Simulation summary

Task: estimate the DD-r²SCAN result for Ga-site Au in CuAu-I ordered In$_{0.5}$Ga$_{0.5}$As (net spin 0 μB at charge 0 and 1 μB at charge -1) (remark: the spin is unsure).
Answer: ΔQ (0/-1) 1.97 amu^½ Å and largest atomic displacement between the 0 and -1 charge states 0.06 Å

Task: estimate the DD-r²SCAN result for In-site Ag in cubic indium oxide (on the In site with 6 O neighbours at a mean 2.19 Å, net spin 1 μB at charge +1 and 0 μB at charge 0, in a metastable form at charge +1).
Answer: ΔQ (+1/0) 2.03 amu^½ Å and largest atomic displacement between the +1 and 0 charge states 0.20 Å

Q: What does DD-r²SCAN give for Zr-site Pt in monoclinic zirconia (#14) (net spin 1 μB at charge -1 and 0 μB at charge -2, in a metastable form at charge -2) (remark: one charge is never the lowest (negative U))?
A: The ΔQ (-1/-2) is 2.79 amu^½ Å and the largest atomic displacement between the -1 and -2 charge states is 0.40 Å.

Q: What does DD-r²SCAN give for a defect pair of interstitial N and Ga-site Ge in wurtzite gallium nitride (#186) (net spin 1 μB at charge +1 and 0 μB at charge 0)?
A: The ΔQ (+1/0) is 2.09 amu^½ Å and the largest atomic displacement between the +1 and 0 charge states is 0.22 Å.